baddeleyite-type hafnium oxide, titanium-vacancy pair (Ti_{Hf}–V_{O}), charge -2, spin 1, on the O site with 4 Hf at a mean 2.20 Å, about C1 symmetry, nucleus: Hf with 7 O at 2.04 to 2.27 Å, 3.37 Å from the atom with the most spin by PBEsol on HSE06 geometries (remark: hardly checked against measurements for such a metal; the isotropic part lacks core polarization) → isotropic ¹⁷⁷Hf hyperfine coupling a 5.11 MHz, axial ¹⁷⁷Hf hyperfine coupling b (A∥ = a + 2b) -0.34 MHz